At the r²SCAN level, SnGeCSi5 (P222) shows a mean distance from C to its 4 nearest neighbours of 2.027 Å.